gaseous ZnMe2⁺, doublet, cation of: dimethylzinc; ωB97X-D3(BJ); Hirshfeld charge q(Zn) 0.65 e; q<sub>Hirshfeld</sub> per Me ligand 0.17 e; net Hirshfeld spin population at the Zn site 0.05; Hirshfeld spin density on each methyl ligand 0.47
Cl-loss channel forming Ir(CO)<sub>3</sub>⁻ in DEA to gaseous IrCl(CO)<sub>3</sub>; CCSD(T)//ωB97X-D3(BJ) (remark: not checked against measurements); reaction threshold energy from thermochemistry at 0 K 1.41 eV
hydrogen in-diffusion at Rh(110), hydrogen coverage 1.6 nm⁻², from the most favorable site at most 2.15 Å beneath the surface to the most favorable one 2.15–4.3 Å beneath it, neglecting quantum tunneling; RPBE + harmonic transition-state theory on rescaled rev-vdW-DF2 geometries and vibrations; log10 k (k in s⁻¹) at 200 °C 8.0; log10 k (k in s⁻¹) at 300 °C 8.9; log10 k (k in s⁻¹) at 400 °C 9.5
am-Al<sub>2</sub>O<sub>3</sub> with a surface OH concentration of 7.2 per nm², surface Al atom (bonded to 5 O; 1.4 Å below the surface's top heavy atom); r2SCAN on r2SCAN+rVV10 geometries (remark: one small patch, and a learned potential made the glass; the surface is metastable, as it has a lower form); initial-state Bader charge of Al (no core hole) 2.50 e; Bader charge of Al with the core hole (hole charge included) 2.95 e